Calculated properties

[GGA-PBE] hexagonal Zr4Al3C6 (#194) (remark: doubtful: it includes the strain energy of another functional's geometry): formation enthalpy = -0.67 eV atom⁻¹
[MACE-MPA-0 (machine-learned potential)] orthorhombic Ni5Al3 (#65): formation enthalpy = -0.56 eV atom⁻¹
[GGA-PBE] Cr3Si-type Nb3Rh: formation enthalpy = -0.29 eV atom⁻¹
[r²SCAN] monoclinic Ta2TiVC4 (#10) (remark: doubtful: it includes the strain energy of another functional's geometry): formation enthalpy = -0.77 eV atom⁻¹
[PET-OMat-S (machine-learned potential)] rhombohedral InAlN2 (#160): formation enthalpy = -0.59 eV atom⁻¹
[GGA-PBE] Ta4C3 (R3m): formation enthalpy = -0.61 eV atom⁻¹
[PET-MAD-S 1.6 (machine-learned potential)] TlScF4 (P4/mmm): formation enthalpy = -3.49 eV atom⁻¹
[GGA-PBE] NbWN2Br2 (P-6m2) (remark: doubtful: it includes the strain energy of another functional's geometry): formation enthalpy = 0.21 eV atom⁻¹
[GGA-PBE] trigonal Mo2HfCN2 (#156) (remark: doubtful: it includes the strain energy of another functional's geometry): formation enthalpy = -0.49 eV atom⁻¹
[GGA-PBEsol] hexagonal titanium orthosilicate (#186) (remark: doubtful: it includes the strain energy of another functional's geometry): formation enthalpy = -2.87 eV atom⁻¹
[SevenNet-l3i5 (machine-learned potential)] hexagonal Cu4Ga2O7 (#194): formation enthalpy = -0.92 eV atom⁻¹
[GGA-PBEsol] TiVGe2Si2 (F222): formation enthalpy = -0.47 eV atom⁻¹